Calculated properties

## Mn$_3$Ba$_8$N$_8$ (C2/m)
r²SCAN results
DOS(E$_F$): 0.40 per eV per atom